DFT results

wurtzite GaN (No. 186), Ge incorporated on the N sublattice, charge +2, spin 3/2, about C3v symmetry, nucleus: Ga with 4 N at 1.92 to 1.96 Å, 5.0 Å from the atom with the most spin, mean of 6 alike | r²SCAN on HSE06 geometries (remark: the sign means little, as η is near 1) | ⁶⁹Ga quadrupolar coupling constant CQ -11.0 MHz